At the PBEsol on HSE06 geometries level, an aluminum–nitrogen divacancy in wurtzite aluminium nitride (P63mc) (charge +1, spin 1/2, about C1 symmetry, nucleus: Al with 4 N at 1.87 to 1.89 Å, 1.88 Å from the atom with the most spin) shows a ²⁷Al quadrupolar coupling constant of 3.02 MHz and a net unpaired spin inside the atomic Voronoi polyhedron of 0.006 electrons. At the r2SCAN+rVV10//rev-vdW-DF2 level, AlF/CoAl(110) with mixed Al/Co termination (remark: the same calculation in rev-vdW-DF2 missed its lab check; the slab's lower magnetic state isn't used) shows an adsorption energy E_ads (negative = bound) of -3.38 eV and a formation energy, ΔE_form, using solid Al, HF gas and H2 gas as references of -2.93 eV. At the B2GP-PLYP-D3(BJ)//ωB97X-D3(BJ) level, dissociative electron ionisation of an isolated GaH2(OH) molecule into GaH2⁺, neutral OH and 2 outgoing electrons (remark: not checked against measurements) shows a thermochemical onset at 0 K of 11.57 eV. According to r2SCAN on r2SCAN+rVV10 geometries, V-doped 2H-WS2 (P63/mmc) with 2% of W sites substituted (3.7×10²⁰ cm⁻³) (bulk layered crystal, periodic array of neutral dopants, at the undoped r2SCAN+rVV10 lattice, no spin-orbit coupling) (remark: not checked against measurements) has an E_V − E_F of 0.243 eV and a Fermi level position below the conduction band minimum of 1.361 eV. At the LAK on r2SCAN geometries level, an In atom (neighbours O at 2.13, 2.16, 2.19, 2.25, 2.26 and 2.38 Å; nearest metal Zn at 3.10 Å; 4.49 Å from the defect) at an O vacancy (charge +1; the missing O was bonded to 2 In, 1 Ga and 1 Zn; nearest metals Ga at 1.8 Å, Zn at 1.9 Å, In at 2.7 Å, In at 2.8 Å and Zn at 3.3 Å) in a-In–Ga–Zn–O with cation ratio In:Ga:Zn = 2:1:2 (remark: a learned potential made the glass; this form is never the stable one in HSE06) shows an integrated s spin density within the atom's PAW sphere of 0.002 electrons, an atomic p spin population (PAW sphere) of 0.001 electrons and a l = 2 spin population in the atom's PAW augmentation sphere of 0.000 electrons. According to HSE06 on r2SCAN+rVV10 geometries, Ge-alloyed polar Pca2₁ ZrO2 with Ge on 6.25% of cation sites (clamped to the polar phase's (001) plane at -2% biaxial strain, in its own lowest orientation, one quasi-random Zr30Ge2O64 cell) (remark: not checked against measurements) has a HOMO energy relative to the polar Pca2_1 film, anion-aligned of -0.05 eV and a lowest unoccupied level relative to that of the polar Pca21 film, aligned at the anions of -0.06 eV. According to r2SCAN+rVV10//rev-vdW-DF2, cyclo[CH(SiH3)CHCHCHCH]* -> (Cp)* + SiH3* on Co/Si-terminated CoSi(100) (remark: not checked against measurements; the slab's lower magnetic state isn't used) has a ΔE_rxn (species adsorbed separately) of -0.37 eV. According to RPBE on r2SCAN geometries, Nb on Ti's site in amorphous TiN (mean over sites) (remark: not checked against measurements; a learned potential made the glass; sites were chosen for an easy hop of the host's atom) has a jump barrier into an adjacent titanium vacancy of 1.95 eV. At the HSE06 on r2SCAN geometries level, an O atom (bonded to 1 Ga and 3 Zn at 1.86 to 2.14 Å) in a-In–Ga–Zn–O with cation ratio In:Ga:Zn = 1:1:4 (defect-free, quenched sample 3) (remark: such values missed their lab check; a learned potential made the glass) shows a ¹⁷O C_Q of -2.54 MHz. According to r2SCAN+rVV10, the etch step (*N)SiF3 + HF(g) → *NH + SiF4(g) (HF breaking the last Si-N back bond; once the site has reacted with 2 HF) on β-Si3N4(0001) with 6.0 OH and 6.0 NH per nm² (1.50 nm² cell) (remark: the reference surface relaxed to a lower form; the surface is metastable, as it has a lower form) has a dipole moment change Δμ_z per cell (z pointing out of the surface, after minus before the step, any volatile product removed) of 0.26 e Å. At the HSE06 ΔSCF on r2SCAN+rVV10 geometries level, a C atom (bonded to 3 H and Hf; one of 2 alike) of gaseous bis(cyclopentadienyl)dimethylhafnium (HfCp2Me2) (isolated molecule) (remark: its lab check passed, but lacked some of these elements) shows a C 1s ionization potential (IP, relative to vacuum, aligned to one experimental line) of 288.44 eV and a C 1s binding energy shift relative to C bonded to 4 H in gas-phase CH4 of -2.40 eV. At the r2SCAN ΔSCF on r2SCAN+rVV10 geometries level, a Si atom (bonded to H and 3 N) of intact adsorbed SiH(NMe2)3 on (2×2)-O/Ru(0001) (0.25 ML, hcp hollow) (coverage 0.99 per nm²) (remark: its lab check passed, but had no case like this; at best metastable, as a reacted form is lower) shows a Si 2p3/2 BE (vs. E_F, one-point calibration to experiment) of 101.40 eV. At the harmonic transition-state theory on rev-vdW-DF2 level, the decomposition Ti(C2H5)Br3* → Ti(C2H4)Br3* + H* over Al-terminated γ-TiAl(110) (remark: this method missed its lab check on barriers; further bonds break past the saddle) shows a decadic logarithm of the forward rate coefficient in s⁻¹ at 200 °C of 4.0, a decadic logarithm of the forward rate coefficient in s⁻¹ at 300 °C of 5.6, a decadic logarithm of the forward rate coefficient in s⁻¹ at 400 °C of 6.7 and a log₁₀(k_−1/s⁻¹), reverse step, per site with θ = 1 for each reacting adsorbate, T = 300 °C of 5.5. At the HSE06 on r2SCAN geometries level, an O atom (bonded to 1 Ga and 3 Zn; 2.88 Å from the defect) at an O vacancy holding one H (charge +1; as H on metal; the missing O was bonded to 1 Ga and 3 Zn; nearest metals Zn at 1.8 Å, Zn at 1.9 Å, Zn at 2.3 Å, Ga at 2.8 Å and Zn at 3.3 Å) in a-In–Ga–Zn–O with cation ratio In:Ga:Zn = 1:3:6 (remark: such values missed their lab check; a learned potential made the glass) shows a ¹⁷O C_Q of 3.22 MHz. At the PBEsol on r2SCAN geometries level, an Au atom occupying a Ti lattice site in dititanium nitride (Ti2N) (P42/mnm) (rich limits set by the pure elements or spontaneous vacancies, ignoring other compounds) (remark: not checked against measurements) shows a dissolution energy of Au from bulk Au (Ti-rich) of 4.04 eV and a dissolution energy of Au from bulk Au (N-rich) of 1.83 eV. At the a collision-limit estimate on r2SCAN-D4//PBE0-D3(BJ) level, the gas-phase reaction BiPh3 → BiPh2 + Ph (remark: not checked against measurements) shows an upper-limit estimate of log10(k_∞ / s⁻¹) at T = 200 °C of -5.2, an upper-limit estimate of log10(k_∞ / s⁻¹) at T = 300 °C of -0.7 and an upper-limit estimate of log10(k_∞ / s⁻¹) at T = 400 °C of 2.4. According to r2SCAN meta-GGA, a hydroxyl's O at interstitial H (charge -1; with two electrons trapped on metals) in amorphous In-Ga-Zn oxide (In:Ga:Zn = 1:2:1) (remark: such values missed their lab check; a learned potential made the glass; some sites may ionize in a larger cell; most sites include a lasting rearrangement of the glass; most sites are probably less stable than at charge +1) has a mean absolute ¹⁷O NQCC (C_Q) of 16 oxygen sites of 5.75 MHz, a smallest magnitude of C_Q = e²qQ/h for ¹⁷O among 16 sites of 3.66 MHz, a largest absolute ¹⁷O NQCC (C_Q) of 16 oxygen sites of 7.67 MHz, a spread (1 s.d.) in the absolute value of the nuclear quadrupole coupling constant C_Q of ¹⁷O among 16 sites of 1.09 MHz, an unsigned ¹⁷O QCC (C_Q), avg. of the 3 O(1 Ga, 1 Zn) sites of 6.53 MHz and an unsigned ¹⁷O QCC (C_Q), avg. of the 5 O(1 In, 1 Ga) sites of 5.47 MHz. According to ωB97M-V//ωB97X-D3(BJ), the gas-phase dissociative ionization e⁻ + ZrCpCl2 → ZrCpCl + Cl⁺ + 2 e⁻ (remark: not checked against measurements) has a thermochemical onset at 0 K of 18.16 eV. According to r2SCAN+rVV10, butanethiol adsorbed on O-precovered Mo(110) (θ = 0.5 ML, threefold hollows, 2×1 structure) (1.12 nm² cell) has a dipole moment change per cell upon adsorption (positive end outward = positive) of 0.66 e Å, a work-function shift on adsorption of -1.06 eV, a zero-point correction to the adsorption energy, ΔE_ZPE of 0.03 eV and a molar entropy of adsorption (harmonic) at 250 °C and 1 bar of -185 J/(mol K). According to RPBE//rev-vdW-DF2, surface decomposition of SiCl2OCH(CH3)2* to SiClOCH(CH3)2* + Cl* on the Si termination of TiSi2(111) in the C54 phase (remark: not checked against measurements) has a ΔE_rxn (species adsorbed separately) of 0.18 eV. According to r2SCAN+rVV10, AlMeCl2 adsorbed on bare RuAl(110) (coverage 1.00 per nm², intact) (remark: at best metastable, as a reacted form is lower in r2SCAN+rVV10) has a deformation energy of the surface of 0.21 eV, an adsorbate preparation energy of 0.87 eV, an interaction energy between the deformed adsorbate and the deformed surface of -3.47 eV and a ΔE_c,nl on adsorption (nonlocal dispersion term) of -0.46 eV. According to DFT (PBEsol), the band of the antisymmetric C-H stretch of CH3 bonded to Si (2 modes per cell) at the reacting site after the step SiH3CH3(g) → SiH2CH3* + H* (at neighbouring atoms of two dimers in one row (bare Ge and bare Ge)) on clean Si(001)-2×1 (2.4 nm² cell) (remark: not checked against measurements; the product may have lower forms) has an out-of-plane IR intensity per cell of 0.0 km/mol. According to r2SCAN meta-GGA, an O atom (neighbours Zn at 1.90 Å (which has 4 O), Zn at 1.98 Å (4 O), Zn at 2.01 Å (4 O), Zn at 2.04 Å (4 O); 2.97 Å from the defect) at an O vacancy holding one H (charge +1; as H on metal; the missing O was bonded to 2 In and 2 Zn; nearest metals In at 1.9 Å, In at 2.4 Å, Zn at 2.8 Å, Zn at 2.8 Å and Zn at 3.0 Å) in a-InGaZnO4 cooled at a rate of 270 × 10¹² K/s (remark: not checked against measurements; a learned potential made the glass; without the cell's charged background, about 0.2 eV higher per unit of positive charge; with the core hole its sign may differ) has an initial-state O 1s binding energy relative to the average for oxygen in the defect-free film of 0.83 eV and an initial-state O 1s core-level binding energy shift relative to the same atom in the defect-free structure of 0.55 eV. At the RPBE on r2SCAN+rVV10 geometries level, one manganese atom on an unsupported, defect-free hexagonal bilayer of SiO2 (remark: the same calculation in r2SCAN+rVV10 missed its lab check) shows an E_ads at the most favorable site, referenced to the isolated atom, positive for binding of -0.06 eV and an E_TS (through-sheet penetration, free atom = 0) of 1.67 eV. According to HSE06 on r2SCAN+rVV10 geometries, layered hexagonal (held flat) GaN with Sc on 16.7% of the cation sites (clamped to the wurtzite phase's (0001) plane at +2% biaxial strain, one quasi-random Ga40Sc8N48 cell) (remark: not checked against measurements) has a valence-band edge referenced to that of the wurtzite film, with anion-site alignment of 0.58 eV and a conduction band minimum relative to that of the wurtzite film, aligned at the anions of 0.31 eV. According to r2SCAN+rVV10, the band of the symmetric N-H stretch of weakly hydrogen-bonded NH2 bonded to Ga (6 modes per cell) on (0001) surface of GaN with three quarters of the outermost gallium atoms bonded to NH2 and the remainder to NH3 (1.0 nm² cell) (remark: not checked against measurements; the slab has an unscreened polarization field) has an out-of-plane IR intensity per cell of 0.5 km/mol. At the r2SCAN meta-GGA level, the coincidence interface of tetragonal MoSi2(110) with Ta-terminated WC-type TaN(0001) (matched at 4:9 surface cells, rotated by 0.1°, TaN strained by 2.8% and 2.5%) (remark: not checked against measurements; an idealized interface) shows a work of cleaving inside the MoSi2, leaving its interfacial layer attached of 3.77 J/m². According to r2SCAN+rVV10, one Kr atom in methyl-terminated OSG (SiCOH) with Me/Si ≈ 0.67 (Si27C18O45H54 cell) (at one cell's lowest site, centred 3.06 Å from the nearest atom of the undisturbed glass, closest contact Kr to H 3.27 Å, at rest) (remark: the glass is a bond-switching model) has a Bader topological charge of Kr of 0.01 e, a maximum displacement magnitude among the glass matrix atoms of 0.38 angstrom and a glass strain energy of 0.01 eV. At the ωB97M-V//ωB97X-D3(BJ) level, the gas-phase dissociation SiH3(OCH2CF3)⁺ (in loosely held pieces) → SiH2(OCH2CF3)⁺ (rearranged) + H (remark: not checked against measurements) shows a ΔE_diss(0 K) of -0.02 eV. According to r2SCAN+rVV10//rev-vdW-DF2, an adlayer of NO on Al/Ni-terminated NiAl(110) (0.94 nm² cell) (remark: not checked against measurements; the surface itself rearranges; lies above a mixture of thinner and denser layers in rev-vdW-DF2) has a ΔE_ads per adsorbate (mean, 10.7 nm^-2, negative = exothermic) of -1.53 eV. According to r2SCAN with HSE06 band edges + a polaron self-interaction correction, a Sc atom occupying a Si lattice site in zinc-blende carborundum (remark: this method missed its lab check on levels) has a zero-phonon line for electron capture in charge state 0 of 1.54 eV, a Franck–Condon shift for electron capture at charge 0 of 0.38 eV, a mean phonon energy E_ph for capture of an electron by the 0 charge state of 78 meV, a Huang–Rhys factor S (lower bound, electron capture, q = 0) of 4.9, a classical barrier height E_b for radiationless electron capture at defect charge 0 of 0.89 eV and a FWHM at 300 K of the luminescence from electron capture by a centre of charge 0 of 0.42 eV. According to a collision-limit estimate on CCSD(T)//PBE0-D3(BJ) with Lindemann falloff, the gas-phase reaction Al(C2H5)2(MeCp) → Al(C2H5)(MeCp) + C2H5 (remark: not checked against measurements) has a decadic logarithm of the maximum rate coefficient in s⁻¹ at 300 °C in 100 Pa of N2 of -6.9.